At the transition-state theory on r²SCAN+rVV10 (no better than guessing on published processes) level, the initial uptake of tricarbonyl(trimethylenemethane)ruthenium after the inhibitor acetylacetone (enol) (100 Pa; a full layer wherever it stays) on bare W(110) surface relative to amorphous SiO₂ with 4.1 OH nm⁻² (p_precursor = 10 Pa) (remark: this method missed its lab check on sticking probabilities; first steps on ideal surfaces, not a film's selectivity; one patch of a glass that a learned potential made; the reference surface relaxed to a lower form; the slab has a lower form; this approach missed its lab check on selectivity; uptake on W(110) is rough) shows a log10 of the uptake rate ratio of W(110) to SiO₂ at 150 °C of -23.9.